Simulation summary

r2SCAN predicts that the (131) surface of La2MgO4 [Cmce] has a surface energy per unit area of 1.1 J m⁻².

Ziman's formula (on r2SCAN's electron-phonon coupling, with PBEsol's spin-orbit correction) gives La2SbTe [R-3m] (spin-orbit: if heavy) a r2SCAN phonon-limited temperature coefficient of resistivity α at 300 K with any correction for spin-orbit coupling of 0.347 % per K.

phonons alone in r2SCAN, at 300 K gives Sc2CoGa2Al10 [#123] (spin-orbit: if heavy) a ρph(300 K) from r2SCAN with any SOC correction of 12.77 μΩ-cm and a conduction-electron mean free path at 300 K calculated with r2SCAN plus any correction for spin-orbit interaction of 11.6 nm.

r2SCANh gives In2Si2O7 [Pnma] a formation energy of -2.5 eV/atom.

r2SCAN gives YTiRuO6 [#12] a ρ_calc of 5.07 g/cc, an E_compound − E_competing phases of 21 meV/atom and an atomization energy per atom of 6.22 eV/atom.

r2SCAN predicts that K3Ba4Sb3O [#63] has a V/N of 38 Å^3/atom.

Boltzmann equation in PET-MAD, on a structure that the potential relaxed and DFT didn't gives CdIn2SiN4 [#121] (temperature: 300, grain: 20) a coherence (tunnelling) conductivity normalised to total κL at 300 K (BTE, MLIP force constants) of 0.00 %, a MLIP-BTE ratio of four-phonon to total scattering for heat-conducting modes at T = 300 K of 6.0 %, a Λ at κ_cum/κL = 0.5 (MLP-based phonon BTE, 300 K) of 272.9 nm, a 300 K lattice thermal conductivity (LTC) along a from the Peierls–Boltzmann equation using a machine-learned potential of 29.56 W/m·K, a κ_lat along the b axis at 300 K from the phonon Boltzmann equation with a machine-learned potential of 29.56 W/m·K and a MLIP-based BTE lattice thermal conductivity along c at 300 K of 24.07 W/m·K.

r2SCAN gives GdAu3O6 [#15] (remark: the magnetic order is undecided) a magnetization M of 0.0 Bohr magnetons per atom.